[r2SCAN] CuInP2S6-type monolayer CuInP2S6, ε_biaxial = -1%, optimized from a polar input structure, P along +z (remark: the same calculation in r2SCAN+rVV10 missed its lab check): height of the mobile cation above the layer's middle = 1.391 Å